First-principles data

Formula  System  Functional  Remark  lg(k_fwd/s⁻¹) at 200 °C  lg(k_fwd/s⁻¹) at 300 °C  lg(k_fwd/s⁻¹) at 400 °C  log10 of the reverse rate constant in s⁻¹ at 300 °C, per site at unit coverages
elementary step CH3NH* + * → CH3* + NH* on Ru(10-11)  -  harmonic transition-state theory on r2SCAN+rVV10//rev-vdW-DF2  the same calculation in rev-vdW-DF2 missed its lab check on barriers  0.8  3.0  4.6  -8.6
the reaction iPr-amd* → CH3CH(CH2)NC(CH3)NCH(CH3)CH3* + H* on Co/Si-terminated CoSi(100)  iPr-amd: N,N'-diisopropylacetamidinate  harmonic transition-state theory on RPBE//rev-vdW-DF2  -  5.1  6.3  7.1  8.1